DFT results

We ran PBEsol on HSE06 geometries on a pair made of an O vacancy and a Ba substitutional on Hf in monoclinic hafnium(IV) oxide (charge -3, spin 1/2, on the O site with 3 Hf at a mean 2.08 Å, about C1 symmetry, nucleus: Hf with 6 O at 2.02 to 2.32 Å, 3.25 Å from the atom with the most spin) (remark: hardly checked against measurements for such a metal; the orbital term is left out, and may be large; the isotropic part lacks core polarization) and found that its ¹⁷⁷Hf Fermi contact hyperfine interaction is 53.1 MHz and its ¹⁷⁷Hf dipolar HFC A_dip (A∥ = A_iso + 2A_dip) is 4.92 MHz.